| Formula | Space group | Functional | Remark | Average electron effective mass [m_e] |
|---|---|---|---|---|
| K2TeO4 | No. 139 | r²SCAN+D3(BJ) | - | 0.65 |
| beryllium cadmium selenide BeCdSe2 | No. 31 | HISS+SOC | - | 0.20 |
| calcium magnesium hydride CaMg2H6 | No. 123 | r²SCAN | - | 0.51 |
| RbScZnCl6 | P312 | r²SCAN | doubtful | 2.23 |
| Cd8S2Te5Se | No. 1 | r²SCAN | - | 0.11 |
| cesium sodium phosphide CsNa2P | No. 59 | HSE | - | 0.17 |
| PB3O6 | No. 5 | GGA-PBEsol | - | 1.61 |
| potassium tin hydride KSnH | No. 11 | vdW-DF-C09 | - | 0.13 |